We ran DFT-r2SCAN on tetragonal Hf-Rh compound HfRh (P4/mmm, #123) and found that its N(E) within ~0.2 eV of EF is 0.912 states/eV per atom, its mean Fermi velocity ⟨vF⟩ is 5.323 10⁵ m/s, its single-crystal elastic constant C11 is 170.2 GPa, its single-crystal elastic constant C12 is 204.3 GPa, its single-crystal elastic constant C13 is 196.9 GPa and its single-crystal elastic constant C33 is 199.9 GPa.